Task: estimate the r2SCAN result for rhombohedral Mo6Ni7 (space group #166) (+3% strain applied along the [1-100] axis).
Answer: atomic volume 12.8 A^3/atom

Q: What does HSE06 give for monoclinic Mg3Cd2HgTe6 (space group #8)?
A: The theoretical lowest direct band-gap energy E_dir is 1.791 eV.

Task: estimate the PBEsol result for Nb3MoN3 (space group Immm).
Answer: ΔH_f -1.06 eV per atom

Q: What does PET-OMat-S (machine-learned potential) give for tetragonal ThSe2 (space group #129)?
A: The ΔH_f is -1.63 eV per atom.

Q: What does PBEsol give for tetragonal AgCuAlInSe4 (space group #82)?
A: The atomic volume is 24.1 A^3/atom.

Q: What does r2SCAN give for orthorhombic Co6HfTiNbSi6 (space group #42)?
A: The ΔH_f is -0.58 eV per atom.

Task: estimate the PBEsol0 result for ZrSn3Se8 (space group P-3m1) (+2.25% shear strain between [11-20] and [0001]).
Answer: theoretical VBM–CBM gap 1.52 eV

Q: What does PBEsol give for orthorhombic ordered YSc0.5Al0.5N2 (space group #65) (remark: without LO-TO splitting)?
A: The highest Γ-point phonon frequency is 666 1/cm.

Task: estimate the PBEsol+DMFT result for tetragonal HfFe4Al8 (space group #139) (2.5 GPa).
Answer: largest persistent d-electron local moment in the paramagnet 0.853 μB, max. instantaneous d moment 1.836 μB and quasiparticle mass renormalisation 2.341

Q: What does optPBE-vdW give for triclinic C6H4ClN3 (space group #2) (0.5 GPa) (remark: doubtful)?
A: The harmonic mean of the directional hole effective masses is 4.300 m₀.

Task: estimate the HSE06 result for Li14Mn2O9 (space group P-3) (+3% biaxial strain in the (0001) plane).
Answer: net magnetic moment μ 0.40 μ_B/atom

Q: What does PBEsol give for monoclinic Cu4Ag2PdIn3Sn2 (space group #6) (+1% strain applied along the [001] axis)?
A: The electronic DOS in a window of about ±0.4 eV centered on the Fermi energy is 0.357 states/eV per atom, the elastic strain energy is 0.121 meV per atom and the axial stress under uniaxial loading (tensile positive) is 0.396 GPa.